Calculations on the removal of one surface atom as GeBr(g) on HBr adsorbed on clean Ge(100)-p(2×2) with tilted dimers, 0.8 molecules nm⁻² (cell area 1.28 nm²) with HSE06//r2SCAN+rVV10 (remark: not checked against measurements; an upper bound) yield a removal energy of the most easily removed site found, with surface species providing any ligands of 4.65 eV. Calculations on CHCO(a) → CH(a) + CO(a) on the rhodium (111) surface with RPBE//rev-vdW-DF2 yield a reaction barrier measured from the adsorbed reactant of 0.31 eV. Calculations on ordered Cd-for-Al substitution (1 per 8 Al sites) in AlN (aluminum nitride) [P6_3mc] (WZ structure, P3m1 Al7CdN8 cell, charge state q = 0, tension ∥ [0001], other σij = 0) with r2SCAN yield a shortest Al–N bond length at peak stress among bonds present in the unstrained crystal of 1.87 Å, a longest Al-N distance at maximum stress among pairs that are neighbours in the undeformed lattice of 2.49 Å, a shortest Cd–N bond length at peak stress among bonds present in the unstrained crystal of 2.24 Å and a longest Cd-N distance at maximum stress among pairs that are neighbours in the undeformed lattice of 2.26 Å. With r2SCAN, we obtain for a regular O atom near the interface of amorphous Al2O3 on ZnO(11-20) (2.1 Å into the amorphous Al2O3 from interface 1, total charge +1, reaction: O-H → H on another O, sought towards the channel's middle) (remark: one path at one site in one model; the bonds that change differ from those named; only H's modes are counted; not checked against measurements) a change in forward barrier height due to zero-point energy, for hydrogen of -0.104 eV, a ΔZPE of the forward barrier for D of -0.074 eV, a ZPE(transition state) − ZPE(final state) for hydrogen of -0.141 eV, a zero-point energy correction to the reverse barrier for deuterium of -0.100 eV, a ΔE_ZPE (reaction, H) of 0.037 eV and a zero-point vibrational energy (ZPVE) correction to the energy of reaction, deuterium case of 0.026 eV.